Formula; Case; Functional; Remark; Result
amorphous SiO2 with 4.1×10¹⁴ OH/cm²; "reaction [C5H13O2Si]* + Mo(cht)(CO)3 → [C5H13O2Si]Mo(cht)(CO)2* + CO (Mo(cht)(CO)3 = tricarbonyl(cycloheptatriene)molybdenum) at a full inhibitor layer of trimethoxy(propyl)silane (bound by Si(nPr)(OMe)3 + H* → SiC5H13O2* + CH4O; 2.8 per nm²), 1.45 nm² cell, gas at 10 Pa"; transition-state theory on optB88-vdW//r2SCAN+rVV10; "not checked against measurements; an unconfirmed saddle; one patch of a glass that a learned potential made; the slab has a lower form; with estimated vibrations"; "activation energy of the reaction from the adsorbed state, from the local Arrhenius slope at 250 °C 1.80 eV; log10 of the first-order rate constant for reaction of the adsorbed species, in s⁻¹, at 250 °C -4.7; base-10 logarithm of the reverse rate coefficient in s⁻¹ at 250 °C 11.7; log10 of the reaction probability at 250 °C -16.2"
bare TiN(100) surface; "reaction Ru(C6H6)(chd) → Ru(chd)* + C6H6* (Ru(C6H6)(chd) = (benzene)(1,3-cyclohexadiene)ruthenium) at a full inhibitor layer of bis(dimethylamino)dimethylsilane (bound by SiMe2(NMe2)2 → SiC4H12N* + C2H6N*; 1.1 per nm²), 1.78 nm² cell, gas at 10 Pa"; transition-state theory on rev-vdW-DF2//r2SCAN+rVV10; "not checked against measurements; an unconfirmed saddle; its electronic state is in doubt; with estimated vibrations"; "activation energy of the reaction from the adsorbed state, from the local Arrhenius slope at 250 °C 1.81 eV; log10 of the first-order rate constant for reaction of the adsorbed species, in s⁻¹, at 250 °C -4.4; base-10 logarithm of the reverse rate coefficient in s⁻¹ at 250 °C -1.3; log10(r_fwd / s⁻¹) per site at 250 °C, reverse reaction neglected -13.3"
amorphous TiO2 with 4.1×10¹⁴ OH/cm²; "reaction O-H* + Ti(NMe2)4 → O-Ti(NMe2)3* + HNMe2 (Ti(NMe2)4 = tetrakis(dimethylamido)titanium) at a full inhibitor layer of aniline (bound by aniline + OH* → C6H6N* + H2O; 2.7 per nm²), 1.46 nm² cell, gas at 10 Pa"; transition-state theory on r2SCAN+rVV10; "not checked against measurements; one patch of a glass that a learned potential made; the top may be a constrained point on the way into the layer; with estimated vibrations"; "activation energy of the reaction from the adsorbed state, from the local Arrhenius slope at 250 °C 0.36 eV; log10 of the first-order pre-exponential factor for reaction of the adsorbed species in s⁻¹ at 250 °C 8.1; log10 of the first-order rate constant for reaction of the adsorbed species, in s⁻¹, at 250 °C 4.6; log10 of the reaction probability at 250 °C -4.4"
amorphous Al2O3 with 7.2 OH per nm²; "reaction [C8H17S]* + Mo(CO)6 → [C8H17S]Mo(CO)5* + CO at a full inhibitor layer of 1-octanethiol (bound by OctSH + OH* → C8H17S* + H2O; 4.5 per nm²), 1.11 nm² cell, gas at 10 Pa"; transition-state theory on optB88-vdW//r2SCAN+rVV10; "not checked against measurements; a higher saddle may lie on the way; an unconfirmed saddle; one patch of a glass that a learned potential made; the slab has a lower form; with estimated vibrations"; "activation energy of the reaction from the adsorbed state, from the local Arrhenius slope at 250 °C 2.61 eV; log10 of the first-order rate constant for reaction of the adsorbed species, in s⁻¹, at 250 °C -12.9; log10 of the reaction probability at 250 °C -25.2"
amorphous HfO2 with 6.7 OH per nm²; "reaction [C4H10O3P]H* + HfCl4 → [C4H10O3P]HfCl3* + HCl at a full inhibitor layer of butylphosphonic acid (bound by BuPO3H2 + OH* → PC4H10O3* + H2O; 3.3 per nm²), 1.19 nm² cell, gas at 10 Pa"; transition-state theory on optB88-vdW//r2SCAN+rVV10; "not checked against measurements; an unconfirmed saddle; one patch of a glass that a learned potential made; with estimated vibrations"; "activation energy of the reaction from the adsorbed state, from the local Arrhenius slope at 250 °C 0.48 eV; log10 of the first-order rate constant for reaction of the adsorbed species, in s⁻¹, at 250 °C 8.5; base-10 logarithm of the reverse rate coefficient in s⁻¹ at 250 °C 11.7; log10 of the reaction probability at 250 °C 0.0"
amorphous Si3N4 with surface densities of 4.3 NH2 and 4.3 NH per nm²; "reaction N-H* + HfCl4 → N-HfCl3* + HCl at a full inhibitor layer of hexafluoroacetylacetone (enol) (bound by Hhfac + NH2* → C5HO2F6* + NH3; 1.7 per nm²), 1.16 nm² cell, gas at 10 Pa"; transition-state theory on rev-vdW-DF2//r2SCAN+rVV10; "not checked against measurements; its edge-sharing tetrahedra may be unusually reactive; one patch of a glass that a learned potential made; the slab has a lower form; with estimated vibrations"; "activation energy of the reaction from the adsorbed state, from the local Arrhenius slope at 250 °C 1.61 eV; log10 of the first-order rate constant for reaction of the adsorbed species, in s⁻¹, at 250 °C -2.4; base-10 logarithm of the reverse rate coefficient in s⁻¹ at 250 °C 9.9; log10 of the reaction probability at 250 °C -15.8"
bare Cu(111) surface; "reaction RuCp2 → C10H9Ru* + H* (by C-H scission; RuCp2 = bis(cyclopentadienyl)ruthenium) at a full inhibitor layer of butanethiol (bound by BuSH → C4H9S* + ½ H2; 6.1 per nm²), less one molecule per cell,, 1.48 nm² cell, gas at 10 Pa"; transition-state theory on rev-vdW-DF2//r2SCAN+rVV10; "not checked against measurements; with estimated vibrations"; "activation energy of the reaction from the adsorbed state, from the local Arrhenius slope at 250 °C 2.16 eV; log10 of the first-order rate constant for reaction of the adsorbed species, in s⁻¹, at 250 °C -8.1; base-10 logarithm of the reverse rate coefficient in s⁻¹ at 250 °C 8.7; log10 of the reaction probability at 250 °C -24.3"
bare Ru(0001) surface; "reaction HfCp(OMe)3 → C8H13HfO3* + H* (by C-H scission; HfCp(OMe)3 = (cyclopentadienyl)trimethoxohafnium) at a full inhibitor layer of butanethiol (bound by BuSH → C4H9S* + ½ H2; 5.7 per nm²), less one molecule per cell,, 1.57 nm² cell, gas at 10 Pa"; transition-state theory on optB88-vdW//r2SCAN+rVV10; "not checked against measurements; an unconfirmed saddle; with estimated vibrations"; "activation energy of the reaction from the adsorbed state, from the local Arrhenius slope at 250 °C 1.41 eV; log10 of the first-order rate constant for reaction of the adsorbed species, in s⁻¹, at 250 °C -5.2; base-10 logarithm of the reverse rate coefficient in s⁻¹ at 250 °C 6.5; log10 of the reaction probability at 250 °C -15.6"
bare Mo(110) surface; "reaction MoO2Cl2 → MoO2Cl* + Cl* at a full inhibitor layer of butylphosphonic acid (bound by BuPO3H2 → PC4H10O3* + ½ H2; 5.9 per nm²), less one molecule per cell,, 1.54 nm² cell, gas at 10 Pa"; transition-state theory on optB88-vdW//r2SCAN+rVV10; "not checked against measurements; from a constrained structure, not a true saddle; the adsorbed precursor is ionized, so this holds only at about one per cell; the reference layer relaxed to a lower form; the top may be a constrained point on the way into the layer; with estimated vibrations"; "activation energy of the reaction from the adsorbed state, from the local Arrhenius slope at 400 °C 1.83 eV; log10 of the first-order rate constant for reaction of the adsorbed species, in s⁻¹, at 400 °C -1.9; log10(r_fwd / s⁻¹) per site at 400 °C, reverse reaction neglected -6.3"
amorphous Ta2O5 with 4.7×10¹⁴ OH/cm²; "reaction [C2H5O]* + Hf(NMe2)4 → NMe2* + [C2H5O]Hf(NMe2)3 (Hf(NMe2)4 = tetrakis(dimethylamido)hafnium) at a full inhibitor layer of ethanol (bound by EtOH + OH* → C2H5O* + H2O; 4.7 per nm²), 1.27 nm² cell, gas at 10 Pa"; transition-state theory on HSE06-D3(BJ)//r2SCAN+rVV10; "not checked against measurements; from a constrained structure, not a true saddle; one patch of a glass that a learned potential made; the products lie above the transition state; the slab has a lower form; with estimated vibrations"; "activation energy of the reaction from the adsorbed state, from the local Arrhenius slope at 250 °C 0.98 eV; log10 of the first-order rate constant for reaction of the adsorbed species, in s⁻¹, at 250 °C 3.6; log10 of the reaction probability at 250 °C -10.4"
Cl-covered Si0.5Ge0.5(100)-(2×1) in which both atoms of every dimer carry one Cl each; reaction Cl* + SiH4 → H* + SiH3Cl, 1.22 nm² cell, gas at 10 Pa; transition-state theory on ωB97M-V//r2SCAN+rVV10; "r2SCAN+rVV10 missed its lab check on sticking probabilities; one random arrangement of the alloy"; "activation energy of the reaction from the adsorbed state, from the local Arrhenius slope at 250 °C 1.31 eV; log10 of the first-order rate constant for reaction of the adsorbed species, in s⁻¹, at 250 °C -2.0; base-10 logarithm of the reverse rate coefficient in s⁻¹ at 250 °C -2.2; log10 of the reaction probability at 250 °C -14.6"
AlN(0001) with 3/4 ML NH2 and 1/4 ML NH3 on the top-layer Al atoms; reaction N-H* + hexyne → N-(hexyne·H)* (hexyne = 3-hexyne), 1.00 nm² cell, gas at 10 Pa; transition-state theory on optB88-vdW//r2SCAN+rVV10; "r2SCAN+rVV10 missed its lab check on sticking probabilities; a higher saddle may lie on the way; a lower path may exist; the polar slab has an unscreened field"; "activation energy of the reaction from the adsorbed state, from the local Arrhenius slope at 250 °C 1.84 eV; log10 of the first-order rate constant for reaction of the adsorbed species, in s⁻¹, at 250 °C -6.4; base-10 logarithm of the reverse rate coefficient in s⁻¹ at 250 °C -2.1; log10(r_fwd / s⁻¹) per site at 250 °C, reverse reaction neglected -13.4"
bare W(110) surface; "reaction Hf(NEtMe)4 → C12H31HfN4* + H* (by C-H scission; Hf(NEtMe)4 = tetrakis(ethylmethylamido)hafnium) at a full inhibitor layer of ethanol (bound by EtOH → C2H5O* + ½ H2; 6.7 per nm²), less one molecule per cell,, 1.48 nm² cell, gas at 10 Pa"; transition-state theory on r2SCAN+rVV10; "not checked against measurements; the reference layer relaxed to a lower form; with estimated vibrations"; "activation energy of the reaction from the adsorbed state, from the local Arrhenius slope at 250 °C 1.58 eV; log10 of the first-order pre-exponential factor for reaction of the adsorbed species in s⁻¹ at 250 °C 9.4; log10 of the first-order rate constant for reaction of the adsorbed species, in s⁻¹, at 250 °C -5.8; base-10 logarithm of the reverse rate coefficient in s⁻¹ at 250 °C 3.4; log10 of the reaction probability at 250 °C -19.2"
H-capped silicon (100)-(2×1) surface, one H on each atom of the dimers; reaction Si-H* + Si3H8 → Si-SiH3* + SiH3(SiH3), 1.18 nm² cell, gas at 10 Pa; transition-state theory on r2SCAN+rVV10; this method missed its lab check on sticking probabilities; "activation energy of the reaction from the adsorbed state, from the local Arrhenius slope at 250 °C 2.10 eV; log10 of the first-order pre-exponential factor for reaction of the adsorbed species in s⁻¹ at 250 °C 12.7; log10 of the first-order rate constant for reaction of the adsorbed species, in s⁻¹, at 250 °C -7.6; base-10 logarithm of the reverse rate coefficient in s⁻¹ at 250 °C -8.7; log10 of the reaction probability at 250 °C -21.4"
hydroxylated monoclinic ZrO2(-111), with 4.5 bridging OH per nm², carrying the product of O-H* + RuCp2 → O-Ru(C5H5)* + CpH; reaction Ru(C5H5)* + H2 → RuH(C5H5)* + H* (with that H on an atom that held the fragment), 1.33 nm² cell, gas at 10 Pa; transition-state theory on optB88-vdW//r2SCAN+rVV10; "not checked against measurements; a lower path may exist; the precursor's own reaction is doubtful"; "activation energy of the reaction from the adsorbed state, from the local Arrhenius slope at 250 °C 0.91 eV; log10 of the first-order rate constant for reaction of the adsorbed species, in s⁻¹, at 250 °C 2.5; base-10 logarithm of the reverse rate coefficient in s⁻¹ at 250 °C 1.7; log10(r_fwd / s⁻¹) per site at 250 °C, reverse reaction neglected -6.1"
Cu2O(100) with 5.6 bridging OH/nm² (model of native copper oxide); "reaction Ru(EtCp)2 → C14H17Ru* + H* (by C-H scission; Ru(EtCp)2 = bis(ethylcyclopentadienyl)ruthenium) at a full inhibitor layer of butylphosphonic acid (bound by BuPO3H2 + OH* → PC4H10O3* + H2O; 5.6 per nm²), less one molecule per cell,, 1.43 nm² cell, gas at 10 Pa"; transition-state theory on r2SCAN+rVV10; "not checked against measurements; a surface atom is drawn up, over an unknown barrier; from a constrained structure, not a true saddle; the reference layer relaxed to a lower form; with estimated vibrations"; "activation energy of the reaction from the adsorbed state, from the local Arrhenius slope at 250 °C 3.34 eV; log10 of the first-order pre-exponential factor for reaction of the adsorbed species in s⁻¹ at 250 °C 14.0; log10 of the first-order rate constant for reaction of the adsorbed species, in s⁻¹, at 250 °C -18.2; log10 of the reaction probability at 250 °C -30.4"